According to vdW-DF2, Zr substituting for La in cubic Ba2LaFeO6 (Fm-3m) (on 1 of 4 sublattice sites) has a net spin moment of the cell of 13 μB and a largest spin moment on one atom of 2.662 μB. According to r2SCAN, Zn substituting for Li in tetragonal LiFeCl4 (I-4) (on 1 of 5 sublattice sites) has a net spin moment of the cell of 24 μB and a largest spin moment on one atom of 3.905 μB. According to BLYP, In substituting for Ca (site 3 of 3) in breyite (CaSiO3) (P-1) (1 in 6) has a net spin moment of the cell of 1 μB and a largest spin moment on one atom of 0.519 μB. At the PBEsol level, S substituting for P (site 1 of 3) in Al2B6N5P3 (P3m1) (16.7% S) (remark: doubtful) shows a net spin moment of the cell of 0.169 μB and a largest spin moment on one atom of 0.018 μB. According to HSE06, a neutral Ga antisite on the P site in monoclinic GaAlPSb (P2/m) (calculated in a cell of 32 atoms) (remark: doubtful: a missing or small moment may come from starting with too little spin, or none) has a net spin moment of the cell of 0.000 μB and a largest spin moment on one atom of 0.000 μB. According to rVV10, Cd substituting for Ga in triclinic GaS2 (P-1) (on 1 of 12 sublattice sites) has a net spin moment of the cell of 1 μB and a largest spin moment on one atom of 0.190 μB. According to r2SCAN, Ni substituting for Hf in cubic Hf3N4 (on 1 of 12 sublattice sites) (remark: doubtful: the moment doesn't fit the electron count, so bands are partly filled on this k-mesh) has a net spin moment of the cell of 1.117 μB and a largest spin moment on one atom of 1.006 μB. According to HSE06, a neutral H-site vacancy in orthorhombic SrPtH4 (Immm) (calculated in a cell of 36 atoms) (remark: doubtful) has a net spin moment of the cell of 1 μB. At the PBEsol level, Be substituting for In in corundum-type In2O3 (on 1 of 12 sublattice sites) shows a net spin moment of the cell of 1 μB and a largest spin moment on one atom of 0.216 μB. According to r2SCAN, Pb substituting for Na in monoclinic NaSrBO3 (P21/c) (on 1 of 8 sublattice sites) has a net spin moment of the cell of 1 μB and a largest spin moment on one atom of 0.154 μB. According to r2SCAN, S substituting for O (5-fold site) in orthorhombic YbCrO3 (Pnma) (on 1 of 24 sublattice sites) (remark: 4f levels left out; 4f moments left out) has a net spin moment of the cell of 24 μB and a largest spin moment on one atom of 2.829 μB. At the TM level, Sb substituting for Te in CsRbTeSe (P3m1) (1 in 9) shows a net spin moment of the cell of 1 μB and a largest spin moment on one atom of 0.264 μB. According to PBEsol+D3, Bi substituting for Te (site 7 of 8) in MgCd6HgTe8 (Pm) (1 in 16) (remark: doubtful: the moment doesn't fit the electron count, so bands are partly filled on this k-mesh) has a net spin moment of the cell of 0.556 μB and a largest spin moment on one atom of 0.236 μB. According to r2SCAN+rVV10, a neutral Te-site vacancy in tetragonal Cs2TeCl4I2 (I4/mmm) (calculated in a cell of 36 atoms) has a net spin moment of the cell of 4 μB and a largest spin moment on one atom of 0.772 μB. According to PBEsol, a neutral P vacancy (site 6 of 8) in In3Al5P8 (R3m) (48-atom cell) (remark: doubtful) has a net spin moment of the cell of 0.500 μB and a largest spin moment on one atom of 0.051 μB. According to rVV10, As substituting for Se in monoclinic NbSeI3 (C2/c) (on 1 of 8 sublattice sites) (remark: doubtful: it relaxed to a cell whose proportions differ from the given one's by over 8%) has a net spin moment of the cell of 1 μB and a largest spin moment on one atom of 0.315 μB. According to r2SCAN, a neutral O-site vacancy (next to 5 Li and 1 Ta) in monoclinic Li3TaO4 (C2/m) (calculated in a cell of 48 atoms) (remark: doubtful) has a net spin moment of the cell of 2 μB. According to PBEsol+U, Fe substituting for Pd in PbPdF4 (I4/mcm) (1 in 4) has a net spin moment of the cell of 4 μB and a largest spin moment on one atom of 3.796 μB. At the r2SCAN level, Mn substituting for Mg in orthorhombic MgSiN2 (on 1 of 8 sublattice sites) shows a net spin moment of the cell of 5 μB and a largest spin moment on one atom of 4.137 μB. According to TM, Co25Pb2 (R-3m) (far pair) (remark: doubtful) has a net spin moment of the cell of 41.24 μB. According to PBEsol, a neutral Cu vacancy in Co7Cu (Fm-3m) (32-atom cell) (remark: doubtful) has a net spin moment of the cell of 45.82 μB. According to r2SCAN, a neutral Ti-site vacancy in monoclinic CsTiTe2 (C2/c) (calculated in a cell of 32 atoms) has a net spin moment of the cell of 4 μB and a largest spin moment on one atom of 0.964 μB. According to r2SCAN, Mg substituting for Si (site 2 of 4) in triclinic SiO2 (P1) (on 1 of 8 sublattice sites) has a net spin moment of the cell of 2 μB, a largest spin moment on one atom of 0.617 μB and a median energy of the optical transitions of 8.992 eV. According to PBE0, Bi substituting for Se (site 2 of 2) in trigonal Sn2S3Se (P3m1) (with 25% bismuth) (remark: doubtful) has a net spin moment of the cell of 0.000 μB and a largest spin moment on one atom of 0.000 μB. At the r2SCAN+rVV10 level, Al substituting for Pb (site 2 of 2) in rhombohedral Pb2TiSnO6 (R3) (on 1 of 8 sublattice sites) shows a net spin moment of the cell of 1 μB and a largest spin moment on one atom of 0.235 μB. According to r2SCAN+D3(BJ), Nb substituting for Ti in BaSrTiSe4 (P21/m) (1 in 4) has a net spin moment of the cell of 1 μB and a largest spin moment on one atom of 0.589 μB. At the TM level, the neutral O self-interstitial in trigonal PbPoMnO6 (P312) (calculated in a cell of 27 atoms) (remark: doubtful) shows a net spin moment of the cell of 7 μB and a largest spin moment on one atom of 2.591 μB. According to TM, Al substituting for Ti in ilmenite NiTiO3 (R-3) (1 in 8) (remark: not the ground state) has a net spin moment of the cell of 15 μB and a largest spin moment on one atom of 1.569 μB. According to r2SCAN, Ag substituting for Ge in α-cristobalite GeO2 (P41212) (on 1 of 8 sublattice sites) has a net spin moment of the cell of 1 μB and a largest spin moment on one atom of 0.190 μB. At the HSE06 level, Ge substituting for W in 2H-WTe2 (P63/mmc) (1 in 8) (remark: doubtful) shows a net spin moment of the cell of 0.500 μB and a largest spin moment on one atom of 0.170 μB. According to HSE06, the neutral O self-interstitial in orthorhombic BaUSi2O8 (Cmcm) (calculated in a cell of 24 atoms) (remark: doubtful) has a net spin moment of the cell of 2 μB. At the PBEsol+U level, a neutral O-site vacancy (2-fold site) in tetragonal K2UO4 (I4/mmm) (calculated in a cell of 35 atoms) shows a net spin moment of the cell of 2 μB and a largest spin moment on one atom of 1.347 μB.